harmonic transition-state theory on rev-vdW-DF2 run on dissociation of adsorbed HCOOH to adsorbed HCO and OH on the Ru(0001) surface with CH₂CHCHCH₂ preadsorbed at a coverage of 2.0 nm⁻², in-plane cell area 1.02 nm² (remark: this method missed its lab check on clean surfaces' barriers) finished: log10 of the forward rate constant in s⁻¹ (200 °C) = 9.1, log10 of the forward rate constant in s⁻¹ (300 °C) = 9.7, log10 of the forward rate constant in s⁻¹ (400 °C) = 10.1
harmonic transition-state theory on r²SCAN+rVV10//rev-vdW-DF2 run on reaction Ni(iPr-amd)2* → Ni(CH3CH(CH2)NC(CH3)NCH(CH3)CH3)(iPr-amd)* + H* on Al/Ni-terminated NiAl(110) precovered with 21.9 Ni per nm², 1.64 nm² cell, iPr-amd: N,N'-diisopropylacetamidinate (remark: the same calculation in rev-vdW-DF2 missed its lab check on clean surfaces' barriers; may include the slab's own magnetism; the barrier may be far too high, as the path may not begin at the reactant's lowest pose; the surface itself rearranges; the program warned about an electronic state; may be too fast, as any rise to the separated fragments isn't counted) finished: log10 of the forward rate constant in s⁻¹ (200 °C) = -1.4, log10 of the forward rate constant in s⁻¹ (300 °C) = 1.1, log10 of the forward rate constant in s⁻¹ (400 °C) = 2.8
harmonic transition-state theory on RPBE//rev-vdW-DF2 run on reaction Mo((CH3)3CN)2Cl2* → Mo(CH3C(CH2)(CH3)N)((CH3)3CN)Cl2* + H* on Mo(110) precovered with 3.4 C2H5 per nm², in-plane cell area 1.75 nm² (remark: it may split as it lands; may be too fast, as any rise to the separated fragments isn't counted) finished: log10 of the forward rate constant in s⁻¹ (200 °C) = -1.0, log10 of the forward rate constant in s⁻¹ (300 °C) = 1.3, log10 of the forward rate constant in s⁻¹ (400 °C) = 3.0
harmonic transition-state theory on optB88-vdW//rev-vdW-DF2 run on SiH₂Cl₂(ads) → SiHCl₂(ads) + H(ads) over Cl-precovered (7.2 per nm²) Ru/Si-terminated RuSi(110) of the CsCl type, in-plane cell area 0.97 nm² (remark: the same calculation in rev-vdW-DF2 missed its lab check on clean surfaces' barriers; the layer rearranges into a higher form than its reference, and a lower one may exist; the surface itself rearranges) finished: log10 of the forward rate constant in s⁻¹ (200 °C) = 11.4, log10 of the forward rate constant in s⁻¹ (300 °C) = 11.7, log10 of the forward rate constant in s⁻¹ (400 °C) = 12.0
harmonic transition-state theory on r²SCAN+rVV10//rev-vdW-DF2 run on cyclo[CH(O)CHCHCHCH]* → cyclo[CCHCH(O)CHCH]* + H* on Ir(100) (remark: the same calculation in rev-vdW-DF2 missed its lab check on barriers) finished: log10 of the forward rate constant in s⁻¹ (200 °C) = 5.6, log10 of the forward rate constant in s⁻¹ (300 °C) = 6.9, log10 of the forward rate constant in s⁻¹ (400 °C) = 7.9, log10 of the backward rate constant in s⁻¹ (300 °C, per site at unit coverages) = 7.5
harmonic transition-state theory on r²SCAN+rVV10//rev-vdW-DF2 run on surface step Al(CH₃)₃(ads) → Al(CH₃)₂(ads) + CH₃(ads) on Al/Co-terminated CoAl(110) with a preadsorbed PF₃ coverage of 3.3 nm⁻², in-plane cell area 0.91 nm² (remark: the same calculation in rev-vdW-DF2 missed its lab check on clean surfaces' barriers; it may split as it lands; the energy of spin polarization is rev-vdW-DF2's; no saddle, as the path falls straight to the products; the slab's lower magnetic state isn't used; DFT didn't follow the whole path) finished: log10 of the forward rate constant in s⁻¹ (200 °C) = 9.7, log10 of the forward rate constant in s⁻¹ (300 °C) = 10.3, log10 of the forward rate constant in s⁻¹ (400 °C) = 10.7
harmonic transition-state theory on RPBE//rev-vdW-DF2 run on reaction Co(Me-amd)2* → Co(CH3NC(CH2)NCH3)(Me-amd)* + H* on Si-terminated CoSi2(111) precovered with 6.1 I per nm², 1.49 nm² cell, Me-amd: N,N'-dimethylacetamidinate (remark: an adsorbed state may be short-lived; the surface itself rearranges; the search may have missed a lower arrangement of the layer; may be too fast, as any rise to the separated fragments isn't counted; the reactant is unbound in this method, so this means little) finished: log10 of the forward rate constant in s⁻¹ (200 °C) = -13.8, log10 of the forward rate constant in s⁻¹ (300 °C) = -9.4, log10 of the forward rate constant in s⁻¹ (400 °C) = -6.3
harmonic transition-state theory on rev-vdW-DF2 run on the reaction Hf(CH3O)(MeCp)2(CH3)* + H* → Hf(CH3O)(MeCp)(CH3)* + MeCpH* on Si-terminated HfSi(210) (axes b < c < a), MeCpH: 1-methylcyclopentadiene (remark: this method missed its lab check on barriers; the path may rise further; only an estimate, as no saddle converged) finished: log10 of the forward rate constant in s⁻¹ (200 °C, per site at unit coverages) = -2.9, log10 of the forward rate constant in s⁻¹ (300 °C, per site at unit coverages) = 0.0, log10 of the forward rate constant in s⁻¹ (400 °C, per site at unit coverages) = 2.1, log10 of the backward rate constant in s⁻¹ (300 °C, per site at unit coverages) = -6.1
harmonic transition-state theory on optB88-vdW//rev-vdW-DF2 run on elementary step cyclo[C(CH₂CH₃)(SiCl₃)CHCHCHCH]* → cyclo[C(CH₂CH₃)(SiCl₂)CHCHCHCH]* + Cl* on NiSi(010) with mixed Ni/Si termination (lattice setting b < a < c) (remark: the same calculation in rev-vdW-DF2 missed its lab check on barriers) finished: log10 of the forward rate constant in s⁻¹ (200 °C) = -1.1, log10 of the forward rate constant in s⁻¹ (300 °C) = 1.4, log10 of the forward rate constant in s⁻¹ (400 °C) = 3.2, log10 of the backward rate constant in s⁻¹ (300 °C, per site at unit coverages) = -9.2, log10 of the reaction probability per collision from the gas (300 °C) = -0.6
harmonic transition-state theory on r²SCAN+rVV10//rev-vdW-DF2 run on H₂O* + Cl* -> HCl* + OH* on Al/Cu-terminated η2 CuAl (001) (lattice parameters b < c < a) (remark: the same calculation in rev-vdW-DF2 missed its lab check on barriers; a lower minimum lies just before the saddle) finished: log10 of the forward rate constant in s⁻¹ (200 °C, per site at unit coverages) = 3.3, log10 of the forward rate constant in s⁻¹ (300 °C, per site at unit coverages) = 5.2, log10 of the forward rate constant in s⁻¹ (400 °C, per site at unit coverages) = 6.6
harmonic transition-state theory on RPBE//rev-vdW-DF2 run on surface reaction CH₃OH_ads → CH₃O_ads + H_ads on Rh(211) with 9.4 × 10¹⁴ cm⁻² of preadsorbed CO, in-plane cell area 1.07 nm² (remark: the layer rearranges into a higher form than its reference, and a lower one may exist; the reactant is unbound in this method, so this means little) finished: log10 of the forward rate constant in s⁻¹ (200 °C) = 3.4, log10 of the forward rate constant in s⁻¹ (300 °C) = 4.9, log10 of the forward rate constant in s⁻¹ (400 °C) = 6.0
harmonic transition-state theory on RPBE//rev-vdW-DF2 run on surface reaction SiH₂Cl₂_ad → SiHCl₂_ad + H_ad on Si-terminated TaSi₂(101̄2) in the presence of 6.5 coadsorbed I per nm², in-plane cell area 1.53 nm² (remark: the surface itself rearranges; an adsorbed state may be short-lived; it may split as it lands; the barrier may be too high, as the path starts above the reactants' lowest state; the layer rearranges into a higher form than its reference, and a lower one may exist; the search may have missed a lower arrangement of the layer; the reactant is unbound in this method, so this means little) finished: log10 of the forward rate constant in s⁻¹ (200 °C) = -28.2, log10 of the forward rate constant in s⁻¹ (300 °C) = -21.3, log10 of the forward rate constant in s⁻¹ (400 °C) = -16.4